DFT results

| formula | symmetry | case | method | E_vac − E_VBM [eV] |
|---|---|---|---|---|
| hafnium(IV) silicate | P63mc | (10-10) facet, d_slab = 5.1 Å | HSE06 | 8.77 |